transition-state theory on r2SCAN+rVV10 (no better than guessing on published processes) run on bare Ru(0001) versus amorphous SiO2 with 4.1 OH per nm², initial uptake of (2,4-dimethylpentadienyl)(ethylcyclopentadienyl)ruthenium after the inhibitor acetylacetone (enol) (100 Pa; a layer with a one-molecule gap in each cell wherever it stays), precursor at 10 Pa (remark: this method missed its lab check on sticking probabilities; first steps on ideal surfaces, not a film's selectivity; one patch of a glass that a learned potential made; the slab has a lower form; this approach missed its lab check on selectivity; uptake on Ru(0001) may be too high; uptake on SiO2 is rough) finished: log10 of the ratio of the uptake rate on Ru(0001) to that on SiO2 at 250 °C = 7.1, log10 of the ratio of the uptake rate on Ru(0001) to that on SiO2 at 350 °C = 5.5